Computed values

o-hafnium oxide (space group Pca2$_1$, no. 29), Ti at the Hf position paired with a missing Hf atom; DFT (r2SCAN) (remark: Ti_Hf–v_Hf(-5) may not be converged; Ti_Hf–v_Hf can rearrange into a lower defect; v_Hf(-4) may not be converged; v_Hf can rearrange into a lower defect); binding energy (positive if they attract) (Ti_Hf(-1) + v_Hf(-4) → Ti_Hf–v_Hf(-5)) -0.36 eV